Relaxed structures from a DFT study of these cases:
- an N dangling bond (backed by two Si and one Ga) with S in place of the N near the interface of Si3N4 on the polar faces of GaN
- an N dangling bond (backed by two Si and one Ga) near the interface of Si3N4 on the polar faces of GaN

They can include metastable forms and reference structures, such as a clean host or a free molecule. Learned potentials proposed many of the starting structures, and made any amorphous part.

A periodic cell (Ga75H20N145SSi50, charge +3, net moment 1 μB), relaxed in r2SCAN:
291
Lattice="11.4786 0 0 -0.4415 11.4701 0 -0.2932 -0.2245 23.9293" pbc="T T T"
H 7.228 10.327 0.008
N 10.158 1.234 0.438
N 0.025 6.638 0.537
N 9.179 4.407 0.679
N 6.127 4.99 0.744
N 10.533 9.647 0.746
N 6.984 1.977 0.775
N 3.835 2.726 0.828
N 0.746 3.582 0.835
N 2.173 8.872 0.791
N 4.299 11.1 0.776
N 8.291 7.365 0.904
N 5.26 8.095 0.86
N 1.679 0.475 0.999
N 3.043 5.785 1.001
N 7.413 10.417 0.996
Ga 8.721 2.512 1.248
Ga 10.109 7.851 1.33
Ga 9.221 10.981 1.307
Ga 6.541 0.288 1.445
Ga 0.308 1.755 1.391
Ga 5.705 3.189 1.405
Ga 10.928 4.897 1.418
Ga 7.851 5.571 1.446
Ga 4.836 6.293 1.409
Ga 1.708 7.093 1.383
Ga 0.814 10.126 1.374
Ga 3.468 0.931 1.481
Ga 2.546 4.008 1.488
Ga 7.002 8.633 1.543
Ga 3.925 9.351 1.484
N 0.363 1.752 3.332
N 8.8 2.515 3.256
N 10.969 4.846 3.33
N 1.698 7.103 3.33
N 10.112 7.864 3.286
N 0.824 10.151 3.32
N 9.225 10.949 3.278
N 6.535 0.212 3.39
N 3.472 0.963 3.4
N 5.655 3.274 3.356
N 2.571 4.024 3.399
N 7.874 5.565 3.361
N 4.801 6.327 3.351
N 7.001 8.624 3.441
N 3.911 9.378 3.393
Ga 1.686 0.468 4.013
Ga 10.082 1.243 3.993
Ga 7.018 2.009 3.961
Ga 3.915 2.754 4.04
Ga 0.794 3.533 4.011
Ga 9.208 4.281 3.976
Ga 6.11 5.04 4.014
Ga 3.025 5.824 4.005
Ga -0.062 6.615 4.014
Ga 8.353 7.35 4.005
Ga 5.234 8.104 4.048
Ga 2.135 8.884 4.019
Ga 10.526 9.661 3.966
Ga 7.459 10.438 3.999
Ga 4.357 11.166 4.058
N 10.109 1.237 5.94
N 7.017 2.005 5.921
N 0.819 3.524 5.946
N 9.226 4.292 5.916
N 6.12 5.055 5.944
N 3.027 5.822 5.94
N -0.054 6.598 5.946
N 8.356 7.362 5.936
N 10.548 9.662 5.913
N 7.467 10.428 5.941
N 1.701 0.471 5.958
N 3.908 2.759 5.973
N 5.232 8.112 5.971
N 2.137 8.892 5.951
N 4.351 11.175 5.988
Ga 7.899 5.573 6.549
Ga 6.574 0.221 6.586
Ga 3.461 0.979 6.628
Ga 0.39 1.746 6.629
Ga 8.78 2.511 6.573
Ga 5.685 3.264 6.586
Ga 2.583 4.04 6.606
Ga 10.987 4.806 6.589
Ga 4.792 6.322 6.596
Ga 1.716 7.104 6.597
Ga 10.114 7.893 6.594
Ga 7.016 8.638 6.565
Ga 3.904 9.387 6.609
Ga 0.818 10.164 6.627
Ga 9.231 10.924 6.598
N 6.568 0.204 8.541
N 8.79 2.513 8.514
N 5.682 3.261 8.534
N 11.011 4.806 8.533
N 7.903 5.586 8.478
N 4.794 6.318 8.53
N 1.73 7.108 8.529
N 10.128 7.919 8.536
N 7.013 8.639 8.501
N 3.906 9.379 8.546
N 9.242 10.921 8.549
N 3.468 0.981 8.582
N 0.415 1.742 8.592
N 2.59 4.037 8.554
N 0.839 10.166 8.588
Ga 7.026 1.994 9.139
Ga 9.222 4.319 9.118
Ga 6.147 5.059 9.122
Ga -0.041 6.615 9.141
Ga 8.354 7.372 9.113
Ga 5.252 8.108 9.133
Ga 10.11 1.238 9.182
Ga 3.909 2.772 9.202
Ga 0.846 3.531 9.247
Ga 3.024 5.82 9.196
Ga 2.151 8.874 9.227
Ga 7.474 10.405 9.16
Ga 4.347 11.155 9.168
Ga 1.726 0.457 9.286
Ga 10.568 9.688 9.277
N 9.212 4.355 11.04
N 8.367 7.4 11.029
N 10.098 1.245 11.117
N 7.035 1.978 11.095
N 6.158 5.048 11.061
N 3.02 5.818 11.138
N -0.044 6.644 11.058
N 5.268 8.085 11.069
N 7.473 10.405 11.124
N 4.329 11.114 11.132
N 3.914 2.78 11.175
N 0.845 3.54 11.241
N 2.171 8.848 11.182
N 1.76 0.443 11.286
N 10.592 9.745 11.303
Ga 6.551 0.187 11.646
Ga 5.721 3.271 11.645
Ga 8.811 2.573 11.671
Ga 10.972 4.879 11.662
Ga 7.892 5.645 11.7
Ga 4.808 6.294 11.678
Ga 10.114 7.907 11.738
Ga 7.026 8.608 11.691
Ga 3.537 0.987 11.803
Ga 1.686 7.063 11.819
Ga 3.949 9.297 11.757
Ga 9.175 10.994 11.841
Ga 0.372 1.727 11.857
Ga 2.61 4.082 11.934
Ga 0.951 10.11 12.019
H 0.234 1.502 13.389
N 6.257 -0.033 13.52
H 4.026 1.117 13.495
N 9.028 2.904 13.527
N 10.783 5.194 13.593
N 8.081 5.79 13.615
N 4.951 6.243 13.58
N 10.008 7.83 13.636
N 7.012 8.362 13.609
N 1.402 7.133 13.74
N 2.892 4.35 13.823
N 4.063 8.766 13.763
N 9.106 -0.097 13.899
S 5.894 3.264 13.953
H -0.032 4.525 14.009
N 1.57 9.821 13.963
Si 9.123 4.55 14.072
Si 8.414 7.424 14.151
Si 5.498 7.709 14.203
H 4.19 9.697 14.181
Si -0.218 6.828 14.271
Si 4.443 4.864 14.39
H 9.432 10.906 14.444
Si 5.449 1.135 14.549
H 0.416 2.639 14.455
Si 2.379 8.338 14.486
Si 8.903 1.634 14.635
Si 7.064 10.976 14.609
N 7.291 1.181 15.199
N 0.521 3.364 15.17
Si 2.141 3.884 15.286
Si 0.889 10.581 15.264
N 1.506 0.79 15.514
N 9.163 4.296 15.739
N 10.668 10.617 15.694
N 3.359 2.709 15.832
N 4.62 0.349 15.912
N 10.065 1.791 15.915
N 5.688 7.618 15.915
N 8.467 7.828 15.867
N -0.399 6.769 16.022
N 6.587 10.1 15.956
N 4.614 4.893 16.113
Si 10.569 3.431 16.176
N 2.802 8.018 16.17
Si -0.114 0.781 16.295
Si 2.995 1.155 16.297
H 8.989 5.086 16.346
N 1.902 5.217 16.428
Si 7.04 8.518 16.483
Si 9.805 7.564 16.908
Si 4.366 7.885 16.911
N 1.295 10.012 16.906
Si 5.267 10.799 16.942
H 6.395 2.045 17.04
Si 4.514 3.356 16.953
Si 0.455 5.72 17.164
Si 3.376 5.388 17.252
Si -0.359 10.172 17.313
N 11.029 4.177 17.623
Si 2.51 9.138 17.611
N 4.252 9.526 17.562
N 5.664 2.341 17.685
N 2.583 1.323 17.942
H 6.799 6.03 17.856
N -0.147 0.295 18.017
N 10.305 8.892 17.955
N 9.392 6.417 18.103
N 4.019 6.69 18.136
N 6.848 0.098 18.163
N 3.48 3.973 18.206
N 7.09 8.73 18.183
H 2.017 0.587 18.339
N 0.594 6.714 18.603
H 8.722 2.114 18.676
Si 7.922 5.975 18.806
Si 2.661 2.703 18.944
Si 7.37 10.336 18.888
Si 5.899 1.259 19.137
N 9.623 2.177 19.144
Si 10.044 3.858 19.066
N 8.347 4.407 19.345
N 2.098 8.826 19.347
Si 10.349 0.658 19.42
Si 10.557 6.488 19.387
N 8.972 10.646 19.515
Si 6.5 8.101 19.746
Si 10.107 9.272 19.653
Si 4.268 6.267 19.844
Si 1.599 7.245 19.942
N 4.972 -0.086 19.951
N 1.297 3.003 19.994
N 3.798 2.278 20.132
N 10.926 4.949 20.097
N 5.42 4.892 20.18
N 2.557 5.835 20.291
N 7.495 6.835 20.27
N 9.9 7.749 20.336
N 4.892 7.904 20.301
N 6.631 9.74 20.327
N 6.382 2.46 20.354
Si 7.104 4.02 20.431
N 2.132 0.295 20.518
Si 1.13 4.638 20.614
N -0.035 9.865 20.617
Si 1.708 10.039 20.586
Si 4.881 3.355 20.743
Si 3.767 0.715 20.792
Si 4.779 9.715 20.805
N 10.976 0.912 21.144
Si 1.114 1.566 21.055
H -0.398 10.679 21.127
Si 8.69 7.359 21.478
H 0.163 8.217 21.532
N 0.708 7.353 21.577
N 3.133 9.863 21.688
Si 7.261 10.082 21.918
N 8.354 0.278 22.154
N 7.355 4.282 22.173
N 0.798 4.815 22.346
N 8.207 8.736 22.333
N 4.493 3.638 22.41
N 9.546 6.009 22.37
N 5.531 10.13 22.416
H 7.548 0.819 22.492
N 4.066 0.924 22.477
Si 9.79 1.251 22.477
N 10.114 3.026 22.52
N 1.641 2.236 22.58
H 5.48 6.121 22.556
Si -0.169 6.226 22.636
Si 8.96 4.389 22.83
Si 5.785 4.72 22.914
Si 4.057 10.815 22.948
Si 3.428 2.393 23.03
Si 0.355 3.335 23.035
H 1.937 8.63 23.697
H 10.143 9.393 23.654
H 7.943 7.308 23.823
H 5.02 7.94 23.77

A periodic cell (Ga75H20N145SSi50, charge +4), relaxed in r2SCAN:
291
Lattice="11.4786 0 0 -0.4415 11.4701 0 -0.2932 -0.2245 23.9293" pbc="T T T"
H 7.23 10.303 0.017
N 10.159 1.231 0.437
N 0.029 6.634 0.54
N 9.181 4.403 0.684
N 6.988 1.971 0.815
N 3.837 2.719 0.836
N 0.754 3.569 0.837
N 6.124 4.985 0.754
N 2.168 8.864 0.813
N 10.537 9.64 0.765
N 4.297 11.099 0.782
N 1.682 0.454 0.905
N 3.047 5.779 0.92
N 8.299 7.355 0.918
N 5.261 8.086 0.875
N 7.413 10.407 1.003
Ga 8.744 2.505 1.259
Ga 10.121 7.849 1.348
Ga 9.227 10.97 1.316
Ga 0.367 1.705 1.379
Ga 5.686 3.188 1.418
Ga 10.941 4.883 1.426
Ga 4.778 6.279 1.412
Ga 1.756 7.057 1.378
Ga 0.83 10.164 1.379
Ga 6.53 0.265 1.456
Ga 3.403 0.914 1.474
Ga 2.565 4.059 1.476
Ga 7.845 5.565 1.46
Ga 3.917 9.34 1.49
Ga 6.998 8.617 1.555
N 0.357 1.748 3.336
N 8.794 2.509 3.258
N 10.967 4.839 3.335
N 1.694 7.096 3.342
N 10.108 7.854 3.299
N 0.818 10.138 3.341
N 9.222 10.943 3.284
N 6.535 0.206 3.396
N 3.47 0.957 3.406
N 5.656 3.266 3.365
N 2.57 4.015 3.404
N 7.873 5.555 3.371
N 4.807 6.323 3.368
N 3.909 9.372 3.4
N 7.001 8.617 3.452
Ga 1.679 0.458 3.999
Ga 10.086 1.237 3.989
Ga 7.015 2.002 3.966
Ga 3.905 2.745 4.03
Ga 0.796 3.521 4.002
Ga 9.208 4.276 3.979
Ga 6.105 5.039 4.017
Ga 3.023 5.819 3.993
Ga -0.058 6.609 4.016
Ga 8.352 7.343 4.011
Ga 2.127 8.874 4.017
Ga 10.528 9.653 3.969
Ga 7.46 10.429 4
Ga 5.231 8.096 4.051
Ga 4.348 11.16 4.052
N 10.1 1.232 5.942
N 7.012 1.999 5.925
N 0.813 3.519 5.947
N 9.22 4.284 5.922
N 3.023 5.816 5.943
N 8.349 7.354 5.944
N 10.536 9.655 5.922
N 7.46 10.422 5.944
N 1.691 0.465 5.956
N 3.904 2.754 5.973
N 6.115 5.046 5.953
N -0.061 6.591 5.955
N 5.229 8.107 5.978
N 2.131 8.885 5.958
N 4.345 11.17 5.987
Ga 7.894 5.565 6.549
Ga 6.567 0.214 6.582
Ga 3.45 0.972 6.612
Ga 0.383 1.74 6.619
Ga 8.773 2.503 6.574
Ga 5.68 3.256 6.586
Ga 2.577 4.036 6.595
Ga 10.982 4.799 6.586
Ga 4.785 6.316 6.59
Ga 1.712 7.096 6.591
Ga 10.107 7.886 6.591
Ga 7.01 8.633 6.563
Ga 3.897 9.38 6.601
Ga 0.811 10.158 6.616
Ga 9.222 10.919 6.596
N 6.557 0.197 8.537
N 8.778 2.506 8.521
N 5.675 3.251 8.541
N 10.999 4.8 8.539
N 7.895 5.578 8.485
N 4.788 6.312 8.534
N 1.722 7.1 8.533
N 10.118 7.912 8.541
N 7.006 8.635 8.506
N 3.897 9.373 8.54
N 3.454 0.977 8.565
N 0.401 1.739 8.588
N 2.58 4.033 8.551
N 0.826 10.158 8.584
N 9.228 10.919 8.553
Ga 7.017 1.976 9.144
Ga 9.212 4.307 9.118
Ga 6.139 5.05 9.114
Ga -0.049 6.609 9.132
Ga 8.344 7.367 9.108
Ga 5.245 8.106 9.124
Ga 10.1 1.234 9.182
Ga 3.894 2.76 9.188
Ga 0.836 3.523 9.234
Ga 3.02 5.813 9.183
Ga 2.143 8.87 9.209
Ga 7.458 10.406 9.161
Ga 4.332 11.156 9.156
Ga 1.715 0.453 9.268
Ga 10.554 9.685 9.262
N 9.202 4.344 11.049
N 8.357 7.392 11.031
N 10.087 1.248 11.123
N 7.022 1.955 11.109
N 6.149 5.04 11.066
N 3.017 5.814 11.142
N -0.052 6.64 11.059
N 5.26 8.082 11.068
N 7.453 10.405 11.129
N 4.298 11.117 11.099
N 3.896 2.772 11.16
N 0.839 3.538 11.243
N 2.16 8.842 11.176
N 1.734 0.439 11.255
N 10.569 9.742 11.3
Ga 5.703 3.251 11.602
Ga 10.963 4.872 11.648
Ga 6.504 0.161 11.68
Ga 8.794 2.561 11.687
Ga 7.884 5.636 11.689
Ga 4.808 6.294 11.667
Ga 10.103 7.906 11.719
Ga 7.019 8.611 11.683
Ga 3.944 9.313 11.728
Ga 3.505 0.973 11.85
Ga 0.364 1.718 11.848
Ga 1.683 7.062 11.791
Ga 9.153 11 11.836
Ga 2.611 4.067 11.897
Ga 0.929 10.116 11.967
H 3.793 1.066 13.437
H 0.253 1.52 13.393
N 6.177 -0.117 13.532
N 9.02 2.905 13.548
N 10.784 5.197 13.591
N 8.091 5.792 13.615
N 4.962 6.24 13.583
N 10.009 7.819 13.631
N 7.014 8.348 13.604
N 1.423 7.11 13.743
N 2.903 4.372 13.842
N 4.061 8.759 13.758
N 9.097 -0.075 13.897
S 5.868 3.241 13.935
H -0.031 4.522 13.995
N 1.531 9.771 13.96
Si 9.127 4.542 14.075
H 4.22 9.711 14.121
Si 8.408 7.428 14.151
Si 5.503 7.722 14.196
Si -0.222 6.817 14.274
Si 4.481 4.869 14.406
H 9.412 10.913 14.437
H 0.431 2.658 14.457
Si 2.406 8.336 14.478
Si 5.661 1.134 14.618
Si 7.053 11.023 14.589
Si 8.88 1.644 14.679
N 0.526 3.385 15.175
N 7.326 1.208 15.281
Si 2.124 3.924 15.312
Si 0.885 10.565 15.262
N 1.534 0.774 15.509
N 9.173 4.312 15.748
N 10.671 10.627 15.699
N 4.661 0.408 15.915
N 10.091 1.805 15.926
N 3.336 2.764 15.851
N 5.699 7.628 15.913
N 8.475 7.835 15.868
N 6.601 10.116 15.949
N -0.391 6.782 16.027
N 4.642 4.913 16.126
Si 10.574 3.438 16.182
N 2.818 8.015 16.172
Si -0.101 0.788 16.293
Si 3.035 1.163 16.254
H 8.994 5.104 16.349
N 1.914 5.248 16.449
Si 7.049 8.541 16.475
Si 9.807 7.575 16.911
Si 4.386 7.896 16.915
N 1.294 10 16.902
Si 5.293 10.825 16.934
Si 4.547 3.381 16.96
H 6.437 2.075 17.057
Si 0.45 5.736 17.175
Si 3.397 5.412 17.263
Si -0.355 10.184 17.316
N 4.247 9.549 17.534
N 11.037 4.195 17.625
Si 2.512 9.144 17.62
N 5.681 2.355 17.686
N 2.599 1.335 17.907
H 6.81 6.035 17.856
N -0.119 0.305 18.023
N 10.309 8.901 17.959
N 9.403 6.437 18.119
N 4.036 6.71 18.144
N 6.839 0.107 18.176
H 1.943 0.64 18.244
N 3.495 3.985 18.202
N 7.091 8.745 18.181
N 0.597 6.728 18.612
H 8.743 2.114 18.651
Si 7.931 5.977 18.808
Si 2.68 2.701 18.937
Si 7.372 10.353 18.892
Si 5.882 1.268 19.147
N 9.636 2.186 19.132
Si 10.049 3.863 19.066
N 2.106 8.832 19.347
Si 10.366 0.675 19.428
N 8.362 4.417 19.352
Si 10.567 6.5 19.404
N 8.979 10.665 19.504
Si 10.104 9.298 19.649
Si 6.512 8.122 19.746
Si 4.286 6.276 19.856
Si 1.609 7.252 19.949
N 4.977 -0.099 19.951
N 1.328 3.01 19.985
N 3.859 2.258 20.076
N 10.95 4.955 20.086
N 5.434 4.894 20.161
N 2.57 5.845 20.287
N 7.517 6.857 20.27
N 9.889 7.769 20.343
N 4.907 7.912 20.304
N 6.645 9.751 20.333
N 6.404 2.464 20.352
Si 7.126 4.019 20.446
N 2.141 0.306 20.496
Si 1.153 4.638 20.628
N -0.033 9.87 20.617
Si 1.716 10.051 20.589
Si 4.897 3.356 20.748
Si 3.776 0.712 20.792
Si 4.786 9.724 20.819
N 10.988 0.919 21.143
Si 1.126 1.573 21.06
H -0.399 10.673 21.148
N 0.678 7.348 21.548
Si 8.69 7.363 21.512
H 0.169 8.233 21.535
N 3.131 9.869 21.685
Si 7.259 10.099 21.932
N 8.357 0.289 22.143
N 7.358 4.288 22.177
N 0.785 4.816 22.334
N 8.203 8.747 22.338
N 4.502 3.631 22.4
N 9.551 6.008 22.362
N 5.527 10.144 22.413
H 7.549 0.839 22.46
N 4.077 0.933 22.465
Si 9.798 1.253 22.506
N 10.12 3.028 22.512
H 5.482 6.113 22.547
N 1.666 2.269 22.553
Si -0.166 6.223 22.666
Si 8.963 4.382 22.845
Si 5.78 4.72 22.939
Si 3.429 2.396 23.048
Si 0.367 3.336 23.048
Si 4.052 10.823 22.969
H 1.936 8.632 23.721
H 10.167 9.396 23.674
H 7.941 7.288 23.839
H 5.011 7.92 23.785

A periodic cell (Ga75H20N145SSi50), relaxed in HSE06:
291
Lattice="11.4786 0 0 -0.4415 11.4701 0 -0.2932 -0.2245 23.9293" pbc="T T T"
H 7.242 10.303 0.024
N 10.162 1.232 0.445
N 0.03 6.63 0.54
N 9.183 4.405 0.684
N 6.995 1.967 0.813
N 3.839 2.716 0.837
N 0.762 3.567 0.834
N 6.132 4.982 0.761
N 2.167 8.859 0.832
N 10.54 9.637 0.786
N 4.304 11.091 0.779
N 1.687 0.434 0.855
N 3.057 5.779 0.879
N 8.307 7.359 0.928
N 5.266 8.08 0.895
N 7.418 10.405 1.01
Ga 8.74 2.5 1.252
Ga 10.136 7.842 1.349
Ga 9.233 10.972 1.316
Ga 6.531 0.273 1.448
Ga 0.405 1.682 1.359
Ga 5.692 3.175 1.407
Ga 10.952 4.877 1.413
Ga 4.754 6.264 1.414
Ga 1.781 7.032 1.364
Ga 0.842 10.184 1.39
Ga 3.376 0.904 1.452
Ga 2.583 4.086 1.463
Ga 7.846 5.563 1.455
Ga 3.917 9.339 1.49
Ga 7 8.616 1.559
N 0.357 1.746 3.334
N 8.8 2.509 3.267
N 10.97 4.837 3.332
N 1.692 7.094 3.348
N 10.109 7.85 3.31
N 9.223 10.941 3.294
N 6.536 0.199 3.4
N 3.478 0.952 3.402
N 5.656 3.266 3.367
N 2.571 4.005 3.405
N 7.878 5.553 3.375
N 4.818 6.321 3.383
N 3.911 9.367 3.408
N 0.817 10.126 3.362
N 7.005 8.616 3.461
Ga 1.684 0.455 3.981
Ga 10.095 1.24 3.987
Ga 7.015 2.001 3.952
Ga 3.903 2.739 4.024
Ga 0.804 3.514 3.993
Ga 9.215 4.272 3.976
Ga 6.105 5.034 4.017
Ga 3.025 5.811 3.974
Ga -0.05 6.605 4.014
Ga 8.354 7.338 4.012
Ga 2.124 8.865 4.019
Ga 10.533 9.65 3.974
Ga 7.46 10.43 4.002
Ga 4.346 11.161 4.05
Ga 5.232 8.088 4.053
N 10.098 1.227 5.948
N 7.012 1.993 5.924
N 0.811 3.517 5.947
N 9.221 4.28 5.925
N 3.023 5.813 5.939
N 10.533 9.65 5.932
N 1.691 0.462 5.953
N 3.905 2.749 5.973
N 6.119 5.04 5.959
N -0.063 6.587 5.96
N 8.349 7.35 5.952
N 5.231 8.104 5.985
N 2.134 8.879 5.965
N 7.461 10.417 5.951
N 4.346 11.164 5.99
Ga 6.565 0.211 6.584
Ga 3.45 0.969 6.61
Ga 0.385 1.737 6.616
Ga 8.771 2.498 6.573
Ga 5.678 3.249 6.584
Ga 2.578 4.032 6.588
Ga 10.983 4.794 6.589
Ga 7.893 5.559 6.554
Ga 4.784 6.31 6.588
Ga 1.714 7.091 6.591
Ga 10.108 7.882 6.598
Ga 7.01 8.629 6.571
Ga 3.897 9.378 6.607
Ga 0.813 10.155 6.613
Ga 9.222 10.915 6.604
N 6.556 0.193 8.54
N 8.773 2.503 8.523
N 5.675 3.246 8.54
N 2.577 4.031 8.545
N 10.996 4.796 8.541
N 7.894 5.574 8.49
N 4.786 6.307 8.533
N 1.719 7.096 8.533
N 10.115 7.908 8.547
N 7.005 8.632 8.514
N 3.896 9.368 8.546
N 3.452 0.97 8.563
N 0.397 1.736 8.586
N 0.822 10.151 8.582
N 9.224 10.913 8.563
Ga 9.21 4.303 9.126
Ga 6.135 5.044 9.121
Ga -0.05 6.605 9.141
Ga 8.342 7.362 9.119
Ga 5.24 8.099 9.132
Ga 10.097 1.232 9.187
Ga 7.012 1.972 9.155
Ga 3.89 2.757 9.191
Ga 0.838 3.521 9.237
Ga 3.015 5.809 9.191
Ga 2.139 8.867 9.218
Ga 7.453 10.403 9.18
Ga 4.329 11.152 9.168
Ga 1.712 0.446 9.268
Ga 10.554 9.682 9.278
N 8.352 7.384 11.035
N 10.078 1.242 11.124
N 7.016 1.95 11.115
N 3.89 2.769 11.147
N 9.2 4.338 11.053
N 6.145 5.032 11.066
N 3.009 5.814 11.139
N -0.056 6.635 11.062
N 5.255 8.076 11.071
N 7.446 10.402 11.145
N 4.297 11.111 11.104
N 1.724 0.429 11.238
N 0.836 3.535 11.235
N 2.156 8.841 11.178
N 10.567 9.738 11.309
Ga 5.689 3.243 11.62
Ga 6.492 0.158 11.719
Ga 8.787 2.557 11.7
Ga 10.963 4.867 11.661
Ga 7.878 5.628 11.708
Ga 4.799 6.286 11.68
Ga 10.098 7.899 11.738
Ga 7.013 8.6 11.698
Ga 3.939 9.307 11.746
Ga 0.365 1.713 11.837
Ga 1.677 7.061 11.819
Ga 3.493 0.971 11.85
Ga 2.61 4.067 11.924
Ga 9.148 10.997 11.857
Ga 0.936 10.114 11.999
H 3.694 1.057 13.426
H 0.256 1.504 13.381
N 6.167 -0.106 13.563
N 9.025 2.901 13.552
N 10.788 5.191 13.594
N 8.086 5.771 13.62
N 4.957 6.225 13.583
N 9.996 7.814 13.637
N 7.005 8.317 13.604
N 1.395 7.141 13.743
N 2.888 4.364 13.821
N 4.054 8.749 13.754
N 9.095 -0.067 13.912
S 5.857 3.237 13.934
H -0.026 4.526 14.013
N 1.558 9.819 13.963
Si 9.134 4.54 14.075
H 4.226 9.695 14.121
Si 8.404 7.404 14.153
Si 5.492 7.7 14.198
Si -0.223 6.827 14.269
Si 4.434 4.858 14.396
H 0.443 2.644 14.468
Si 2.38 8.349 14.482
H 9.407 10.928 14.461
Si 7.048 11.053 14.616
Si 5.697 1.152 14.67
Si 8.879 1.656 14.705
N 0.543 3.381 15.168
N 7.346 1.224 15.319
Si 2.155 3.905 15.293
Si 0.906 10.591 15.268
N 1.539 0.794 15.529
N 9.189 4.301 15.742
N 10.688 10.639 15.697
N 3.367 2.742 15.843
N 4.673 0.408 15.936
N 10.114 1.81 15.925
N 5.69 7.629 15.911
N 8.464 7.823 15.868
N -0.403 6.774 16.02
N 6.612 10.119 15.959
N 4.616 4.907 16.117
Si 10.598 3.441 16.173
N 2.807 8.028 16.17
Si -0.079 0.795 16.305
Si 3.04 1.177 16.288
H 9.02 5.089 16.351
N 1.905 5.235 16.436
Si 7.041 8.54 16.472
Si 9.803 7.57 16.908
Si 4.373 7.902 16.907
N 1.3 10.012 16.906
Si 5.294 10.817 16.949
Si 4.521 3.372 16.966
H 6.412 2.061 17.057
Si 0.452 5.734 17.169
Si 3.379 5.404 17.256
Si -0.351 10.184 17.313
N 4.256 9.542 17.547
N 11.037 4.199 17.618
Si 2.518 9.143 17.611
N 5.676 2.366 17.697
N 2.607 1.344 17.932
H 6.804 6.047 17.858
N 10.303 8.903 17.945
N -0.128 0.3 18.024
N 9.396 6.425 18.105
N 4.024 6.707 18.134
N 6.841 0.107 18.185
N 3.49 3.994 18.214
N 7.088 8.743 18.18
H 2.056 0.601 18.334
N 0.59 6.734 18.599
H 8.746 2.119 18.662
Si 7.926 5.986 18.81
Si 2.676 2.715 18.946
Si 7.369 10.349 18.89
Si 5.888 1.279 19.144
N 9.644 2.192 19.13
Si 10.049 3.876 19.058
N 8.349 4.417 19.343
N 2.105 8.834 19.343
Si 10.368 0.673 19.43
Si 10.559 6.502 19.393
N 8.978 10.662 19.505
Si 10.107 9.287 19.644
Si 6.502 8.112 19.744
Si 4.269 6.276 19.845
Si 1.595 7.254 19.943
N 4.975 -0.074 19.952
N 1.302 3.02 19.97
N 3.821 2.279 20.123
N 10.923 4.962 20.083
N 5.421 4.9 20.183
N 2.555 5.849 20.279
N 7.496 6.843 20.267
N 9.89 7.767 20.329
N 4.896 7.917 20.295
N 6.638 9.746 20.327
N 6.393 2.476 20.356
Si 7.106 4.039 20.441
N 2.138 0.311 20.508
Si 1.121 4.646 20.616
N -0.027 9.88 20.595
Si 1.717 10.056 20.58
Si 3.772 0.719 20.805
Si 4.893 3.359 20.758
Si 4.783 9.737 20.807
N 10.991 0.927 21.145
Si 1.131 1.593 21.057
H -0.386 10.693 21.111
Si 8.689 7.364 21.481
H 0.149 8.215 21.506
N 0.691 7.354 21.553
N 3.141 9.886 21.671
Si 7.261 10.087 21.923
N 8.371 0.273 22.157
N 7.362 4.291 22.177
N 0.77 4.822 22.324
N 8.194 8.734 22.33
N 4.516 3.627 22.415
N 9.543 6.018 22.366
N 5.53 10.147 22.405
H 7.568 0.816 22.491
N 4.073 0.934 22.478
Si 9.807 1.251 22.509
N 1.675 2.297 22.539
N 10.12 3.025 22.526
H 5.49 6.112 22.562
Si -0.17 6.227 22.647
Si 8.968 4.388 22.839
Si 5.785 4.715 22.94
Si 3.426 2.401 23.046
Si 0.377 3.345 23.043
Si 4.053 10.826 22.96
H 1.93 8.636 23.742
H 10.178 9.396 23.697
H 7.962 7.295 23.849
H 5.014 7.91 23.807
